First-principles data

Q: What does optB88-vdW//r2SCAN+rVV10 give for the reaction [C6H4N3]* + MoCl5 → Cl* + [C6H4N3]MoCl4 at a full inhibitor layer of benzotriazole (bound by benzotriazole + NH2* → C6H4N3* + NH3; 3.4 per nm²) on a-Si3N4 with 4.3 NH2/nm² and 4.3 NH/nm² (1.16 nm² periodic slab model) (remark: not checked against measurements; from a constrained structure, not a true saddle; its edge-sharing tetrahedra may be unusually reactive; one patch of a glass that a learned potential made; the slab has a lower form)?
A: The transition-state energy relative to the separated reactants is 0.30 eV and the activation energy E_a referenced to the adsorbed state is 1.23 eV.

Q: What does r2SCAN+rVV10 give for the reaction HfCl4 → HfCl3* + Cl* at a full inhibitor layer of butylphosphonic acid (bound by BuPO3H2 → PC4H10O3* + ½ H2; 5.7 per nm²) on clean Ru(0001) (1.57 nm² periodic slab model) (remark: not checked against measurements; a higher saddle may lie on the way; an inhibitor lifts off the surface, over an unknown barrier; from a constrained structure, not a true saddle; includes a rearrangement of the surface; the inhibitors move aside, over an unknown barrier; the reference layer relaxed to a lower form)?
A: The transition-state energy relative to the separated reactants is 1.91 eV, the activation energy E_a referenced to the adsorbed state is 2.34 eV and the increase in TS energy caused by the inhibitor, relative to the uninhibited surface, each at its best site is 4.73 eV.